Simulation summary

r2SCAN predicts that an In atom (with a share of the trapped electrons; neighbours O at 2.16, 2.18, 2.18 and 2.34 Å; nearest metal Zn at 2.57 Å; 2.91 Å from the defect) at interstitial H (charge -1; as a hydroxyl; nearest metals Ga at 2.4 Å, Zn at 2.5 Å, Ga at 2.7 Å, In at 2.9 Å and Zn at 3.0 Å) in a-InGaZnO4 at a low density of 5.53 g/cm³ (remark: not checked against measurements; a learned potential made the glass; metals trap two of the electrons, and in HSE06 such forms are almost never as stable as charge +1; includes a lasting rearrangement of the glass; without the cell's charged background, about 0.2 eV higher per unit of positive charge; with the core hole its sign may differ) has an initial-state In 1s core-level shift (CLS) from the mean In binding energy in the defect-free film of -0.29 eV and a change in the atom's initial-state In 1s binding energy on introducing the defect of -0.15 eV.